lutetium scandate (P6_3cm) was studied in r2SCAN meta-GGA (remark: or more), where its electron mass in the heaviest direction equals 50 mₑ.